Within HSE06 + spin-orbit coupling, the Sb dopant occupying Si site 3 in the film of an a-Ti0.50(Si,Ge)0.50-on-Si0.5Ge0.5 contact (coordination 3 Ti + 1 Ge + 2 Si, sample 17) is found to have a segregation energy from the bulk of -1.36 eV and a shift of the electron barrier of 0.03 eV.
Within HSE06 + spin-orbit coupling, the B-doped a-Ti0.50(Si,Ge)0.50/Si0.5Ge0.5 contact (sample 4, dopant on Ge site 3 in plane 1, next to 4 Ti, 2 Ge and 1 Si) is found to have a segregation energy from the bulk of -0.67 eV and a shift of the electron barrier of 0.056 eV.